{"formula": "BaLaCuTe3", "sg": "Pnma", "xc": "AMSET without the carriers' screening of phonons (r²SCAN's bands fitted to HSE06's, with spin-orbit coupling)", "polar optical phonon (POP) fraction of intrinsic electron scattering at 900 K [%]": 97, "AMSET n-type PF_best/PF_worst at 900 K and the optimal doping for the best axis": 5.7, "n-type PF_max at 900 K (AMSET, best axis) [μW/(cm K²)]": 9.5, "electron conductivity σ_n at 900 K (10¹⁹ electrons/cm³, AMSET) [S/cm]": 16, "AMSET-calculated mobility at 900 K for an electron concentration of 10¹⁹ cm⁻³ [cm2/V·s]": 10}
{"formula": "BiAl2Se4", "sg": "P4/nnc, tetragonal", "xc": "AMSET without the carriers' screening of phonons (r²SCAN's bands fitted to HSE06's, with spin-orbit coupling)", "polar optical phonon (POP) fraction of intrinsic electron scattering at 900 K [%]": 97, "AMSET n-type PF_best/PF_worst at 900 K and the optimal doping for the best axis": 1.3, "n-type PF_max at 900 K (AMSET, best axis) [μW/(cm K²)]": 1.2, "electron conductivity σ_n at 900 K (10¹⁹ electrons/cm³, AMSET) [S/cm]": 1, "AMSET-calculated mobility at 900 K for an electron concentration of 10¹⁹ cm⁻³ [cm2/V·s]": 1}
{"formula": "K2GeSe3", "sg": "P-1, triclinic", "xc": "AMSET without the carriers' screening of phonons (r²SCAN's bands fitted to HSE06's, with spin-orbit coupling)", "polar optical phonon (POP) fraction of intrinsic electron scattering at 900 K [%]": 95, "AMSET n-type PF_best/PF_worst at 900 K and the optimal doping for the best axis": 5.9, "n-type PF_max at 900 K (AMSET, best axis) [μW/(cm K²)]": 2.3, "electron conductivity σ_n at 900 K (10¹⁹ electrons/cm³, AMSET) [S/cm]": 1, "AMSET-calculated mobility at 900 K for an electron concentration of 10¹⁹ cm⁻³ [cm2/V·s]": 1}
{"formula": "AgZn2InSe4", "sg": "I-42m, tetragonal", "case": "temperature: 900, bands: hse06, carriers: electrons, doping: 19", "xc": "AMSET without the carriers' screening of phonons (r²SCAN's bands fitted to HSE06's, with spin-orbit coupling)", "polar optical phonon (POP) fraction of intrinsic electron scattering at 900 K [%]": 95, "polar optical phonon scattering rate of electrons in the pure crystal at 900 K [per ps]": 95.6, "S (AMSET, n_e = 10¹⁹ cm⁻³, T = 900 K) [μV/K]": -188}